Calculated properties

When BaSrTi2O6 in Cm, No. 8 (-1% uniaxial strain parallel to [100]) is calculated with PBEsol, the cell length a is 5.539 Å, the unit-cell parameter b is 5.572 Å, the c-axis length is 7.965 Å, the theoretical density is 5.630 g/cm³, the ⟨dNN⟩ is 2.061 Å and the distance from strontium to the closest atom in its first coordination shell is 2.673 Å.
When Na2NdCrSb2 in C2/m, No. 12 is calculated with PBE, the cell length a is 16.83 Å, the unit-cell parameter b is 6.754 Å, the c-axis length is 7.042 Å and the angle β between the conventional lattice vectors a and c is 114.7 degrees.